We ran HSE06 on Ca2Co2AgAuGe4 [C222] (remark: not the ground state; doubtful) and found that its excess enthalpy over a mechanical mixture of I-4m2 CaCoAuGe2 and I-4m2 CaCoAgGe2 is -0.475 meV/atom.